DFT results

Compound  Space group  System  Theory  Remark  Result
O_i defect in amorphous Ga-Zn oxide, cation ratio Ga:Zn = 1:2  -  where the defect of charge 0 is a peroxide species, first O coordinated to Ga at 1.86 Å and Zn at 2.09 Å, second to Zn at 1.91 and 2.12 Å  DD-PBE0  a learned potential made the glass; not checked against measurements, and a related check on crystals missed; one site in one model  transition level (0/−2) below E_c 1.86 eV; transition level (0/−2) above E_v 2.12 eV
PtAl₂  Fm-3m  fluorite phase, compressive loading parallel to [100], uniaxial stress condition  r2SCAN  past the first instability in r2SCAN  lateral strain normal to both the load axis and [010] at 12% axial compression 4.6 %; lateral strain normal to both the load axis and [010] at 14% axial compression 5.3 %; lateral strain normal to both the load axis and [010] at 16% axial compression 6.1 %; lateral strain normal to both the load axis and [010] at 18% axial compression 7.0 %; lateral strain normal to both the load axis and [010] at 20% axial compression 8.0 %; lateral strain normal to both the load axis and [010] at 22% axial compression 8.8 %
rearranged form of fluorinated wurtzite ZnO(10-10), with F  -  recoil ejection of F from the surface, PKA: outermost F, 2 F-Zn bonds to the surface, recoil energy 6.659 eV at polar angle 25° from the outward normal, random unblocked azimuth, 1.34 nm² cell, 0 K, single MD trajectory  r2SCAN molecular dynamics  -  highest force resisting the escape of F from the surface 2.98 eV/Å; upward displacement of the F atom at maximum force 0.80 Å; emission angle with respect to the normal at the moment the fluorine escapes the surface 45 degrees; lateral KE of the ejected F as it comes clear 0.70 eV; slab KE as F clears the surface 0.40 eV; maximum slab-atom displacement d_max as the F clears the surface 0.63 Å
low-density amorphous InGaZnO₄ (5.24 g/cm³)  -  O atom (of a hydroxyl; neighbours In at 2.13 Å (which has 5 O), In at 2.19 Å (6 O); H at 0.987 Å; 0.99 Å from the defect) at interstitial H (charge +1; as a hydroxyl; nearest metals In at 2.6 Å, In at 2.6 Å, In at 2.9 Å, Ga at 3.1 Å and In at 3.1 Å), spectral broadening 1 eV, measured ZnO peak used as the energy calibration standard  LAK with a full core hole on r2SCAN geometries  not checked against measurements; a learned potential made the glass  O K-edge absorption cross section at the 1st of 2 peaks 0.93 Mb; O K-edge XANES peak height (absolute cross section, 2nd of 2 peaks) 1.39 Mb